Computed values

Q: What does r2SCAN give for Zr2Ge in P4/nmm?
A: The energy of formation is -0.74 eV/atom.

Task: estimate the HSE06 result for CoFe2 in I4/mmm (at 4 GPa).
Answer: lowest optical phonon at the zone centre (negative if imaginary) 260.3 cm⁻¹